Computed values

Ti3SiC2 in P63/mmc, O trapped at a vacancy of Ti, the lowest of the inequivalent Ti sites, O next to 3 Ti, one Si atom moved from its own site to a site of Ti
functional: r2SCAN meta-GGA
remark: not checked against measurements; the lowest interstitial has a host atom off its site, which may take a high barrier to reach; the lone vacancy reconstructs, with one Si atom moved from its own site to a site of Ti
interstitial O–vacancy binding energy without zero-point correction (positive = attractive): 1.38 eV
ZPE-corrected binding energy of interstitial oxygen to the vacancy (positive for attraction): 1.38 eV